amorphous oxide of Ga and Zn in the atomic ratio 5:1, Ga atom (bonded to 5 O at 1.85 to 1.99 Å) (the higher in coupling of 2 such), no defects, quench #6 | r2SCAN with semicore states (remark: such values missed their lab check; a learned potential made the glass) | C_Q(⁷¹Ga): 10.0 MHz